Relaxed structures from a DFT study of cleavage through a sheet of Se on Cu sites in the (100) plane of Cu (Fm-3m); 3.92 Se per nm² or 1 per 4 primitive cells of the plane, neutral cell, cut between atomic planes 1.79 Å apart

They can include metastable forms, forms that only their symmetry keeps from distorting, and reference structures, such as a clean host or a free molecule. Many lattices were held, and may come from another functional. Learned potentials proposed many of the starting structures, and made any amorphous part.

A slab (31 Cu and 1 Se atoms), relaxed in r2SCAN with the first 8 atoms held:
32
Lattice="5.0534 0 0 0 5.0534 0 0 0 25" pbc="T T F"
Cu 2.526 2.526 11.61
Cu 5.053 2.526 11.61
Cu 2.526 5.053 11.61
Cu 5.053 5.053 11.61
Cu 1.263 1.263 13.397
Cu 3.79 1.263 13.397
Cu 1.263 3.79 13.397
Cu 3.79 3.79 13.397
Cu 1.264 1.263 6.297
Cu 3.789 1.263 6.297
Cu 1.264 3.789 6.297
Cu 3.789 3.789 6.297
Cu 0 2.526 8.029
Cu 2.526 2.526 8.027
Cu 0 5.053 8.029
Cu 2.526 5.053 8.029
Cu 1.264 1.263 9.822
Cu 3.789 1.264 9.822
Cu 1.264 3.789 9.822
Cu 3.789 3.789 9.822
Cu 0.001 2.526 15.194
Cu 2.525 2.527 15.201
Cu 0 5.052 15.173
Cu 2.526 5.052 15.194
Cu 1.256 1.253 16.98
Cu 3.798 1.255 16.974
Cu 1.253 3.799 16.986
Cu 3.8 3.797 16.98
Cu 2.526 2.526 18.668
Cu 2.543 0.004 18.758
Cu 5.049 2.509 18.758
Se 0.022 5.03 19.272

A periodic cell of the crystal with a sheet of the guest (Cu31Se), relaxed in r2SCAN with its height free:
{"group": "P4/mmm", "cell": {"a": 5.053, "c": 14.561}, "sites": [["Cu", "1a", 0, 0, 0], ["Cu", "1c", 0.5, 0.5, 0], ["Cu", "1d", 0.5, 0.5, 0.5], ["Cu", "2e", 0, 0.5, 0.5], ["Cu", "2f", 0, 0.5, 0], ["Cu", "2g", 0, 0, 0.2454], ["Cu", "2h", 0.5, 0.5, 0.2454], ["Cu", "4i", 0, 0.5, 0.2463], ["Cu", "8r", 0.2502, 0.2502, 0.1228], ["Cu", "8r", 0.2547, 0.2547, 0.3695], ["Se", "1b", 0, 0, 0.5]]}
